First-principles data

formula & symmetry & functional & permittivity at 633 nm (ε1) & permittivity at 633 nm (ε2) \\
\hline
WFeNi2 & I-4m2 & DFT (r2SCAN) & 14 & 30 \\
YPd14Bi & P4/mmm & DFT (r2SCAN) & -7.9 & 19 \\
Ni6GaAl & P4/mmm, #123 & DFT (r2SCAN) & -13 & 25 \\
Cu2HgSnTeSe3 & Cm & r2SCAN+rVV10 & 7.6 & 6.5 \\